In2Cu in Fm-3m, uniaxially strained by -0.8% along [001] by DFT (LDA) -> wavenumber of the lowest-lying optical phonon at the Brillouin zone centre (negative if imaginary) 126.5 cm^-1
HfNb3Si8 in C222 by PET-MAD-S 1.6 (machine-learned potential) (remark: without LO-TO splitting) -> highest Γ-point phonon frequency 398 cm^-1
ScPb2TaO6 in Amm2, +2% biaxial strain in the (001) plane by PET-OMat-S (machine-learned potential) -> wavenumber of the lowest-lying optical phonon at the Brillouin zone centre (negative if imaginary) 33.87 cm^-1
Zn2PCl in P3m1, biaxially strained by +2% in the (0001) plane by PBE+D3(BJ) -> strain perpendicular to the (0001) plane -1.142 %
PtAgAu2 in P2/m by MACE-MPA-0 (machine-learned potential) (remark: without LO-TO splitting) -> highest Γ-point phonon frequency 158 cm^-1
Li3FeN2 in Ibam, at 8 GPa by DFT-PBE -> theoretical E_g 0.00 eV
FeCo3B4 in Pm by PET-OMat-S (machine-learned potential) -> bulk modulus B_0 286 GPa
GeSiO4 in P63, same cell size and shape as SnSiO4 by MACE-MPA-0 (machine-learned potential) (remark: without LO-TO splitting) -> highest Γ-point phonon frequency 1050 cm^-1